- Zn$_3$MgSe$_4$ [#215], magnesium-site silicon, ordered alloy: DD-RSH-CAM nearest-neighbor Si-Se distance (charge state +2) 2.29 angstrom, displacement of Si from the lattice site in charge state +2 0.02 angstrom, nearest-neighbor Si-Se distance (charge state 0) 2.42 angstrom, displacement of Si from the lattice site in charge state 0 1.54 angstrom
- α-GeSe [#62], silicon in an interstitial position: HSE06 (remark: this charge state isn't settled) nearest-neighbor Si-Se distance (charge state -2) 2.24 angstrom